monoclinic B1 In1 N1 P1 (space group C2/m, No. 12) by HSE03 → mean electron effective mass 0.52 electron masses
tetragonal Li1 Na1 Ra1 S4 Sn1 (space group I-4, No. 82) by GGA-PBEsol → mean electron effective mass 0.34 electron masses
orthorhombic Br1 H3 Pb1 (space group Cmc2₁, No. 36), at p = 5 GPa by rev-vdW-DF2 → mean electron effective mass 0.27 electron masses
monoclinic Cd1 Mg4 S6 Zn1 (space group P2/m, No. 10) by SCAN → mean electron effective mass 0.32 electron masses
monoclinic CH₂Br₂ (space group C2/c, No. 15) by r2SCAN+D3(BJ) → mean electron effective mass 0.83 electron masses
triclinic Hg4 S1 Se3 (space group P-1, No. 2) by r2SCAN+D3(BJ) → mean electron effective mass 0.30 electron masses
C4H7BrINSe2 (space group Cc) by HSE06 → mean electron effective mass 3.70 electron masses
SiF4 (space group C2/c), +2% biaxial strain in the (001) plane, other dimensions held by rVV10 → mean electron effective mass 0.63 electron masses
trigonal Br6 Cd1 Pb2 (space group P-31m, No. 162) by TASK (remark: doubtful) → mean electron effective mass 0.64 electron masses
tetragonal Al2 As1 Cu1 Se2 (space group I-4m2, No. 119), with the lattice vectors of CuAl₂PSe₂ by r²SCAN → mean electron effective mass 0.26 electron masses
Rb2MnBr4 (space group Fmmm), -2% uniaxial strain along [001] by r²SCAN (remark: doubtful) → mean electron effective mass 4.39 electron masses
orthorhombic B4 Co1 O7 (space group Cmcm, No. 63), in the ferromagnetic phase by r²SCAN (remark: doubtful) → mean electron effective mass 7.59 electron masses